First-principles data

crystal; case; functional; remark; IR intensity per cell with the field normal to the surface [km/mol]
β-Si3N4(0001) covered with NH2 (6.0 nm⁻²) and NH (6.0 nm⁻²); band of the free N-H stretch of weakly hydrogen-bonded NH2 bonded to Si (one mode per cell) at the reacting site after the step N-HfCl3* + NH3 → N-HfCl2(NH2)* + HCl (earlier: HfCl4 binds at N-H and loses Cl as HCl), 1.5 nm² surface cell; rev-vdW-DF2; "not checked against measurements; the product may have lower forms"; 0.7
Si(110) covered with hydrogen except at the reacting site; band of the Ge-H stretch of GeH bonded to Ge and two Si (one mode per cell) at the reacting site before the step Cl* + H* → HCl(g) (at two bonded surface atoms (Ge-Cl and Ge-H)), 1.3 nm² surface cell; r2SCAN+rVV10; "not checked against measurements; this method's intensities are noisy on Si and Ge, and weak ones by twofold or more"; 12
amorphous SiO2 with 4.1 OH per nm²; "band of the Si-O stretch of O bonded to Hf and Si (the lower in wavenumber of 2 such; one mode per cell) at the reacting site after the step O-H* + O-Hf(C5H5)(NMe2)2* → (O)2Hf(C5H5)(NMe2)* + HNMe2 (earlier: HfCp(NMe2)3 binds at O-H and loses NMe2 as HNMe2), 1.5 nm² cell"; r2SCAN+rVV10; "not checked against measurements; one small patch, and a learned potential made the glass; the product may have lower forms"; 7.4
hydroxylated α-Al2O3(0001) surface with 15.3 bridging OH groups per nm²; "band of the O-H stretch of OH bonded to two Al (the lower in wavenumber of 2 such; 3 modes per cell) at the reacting site before the step O-H* + MoF6 → O-MoF5* + HF, 1.4 nm² surface cell"; rev-vdW-DF2; not checked against measurements; 19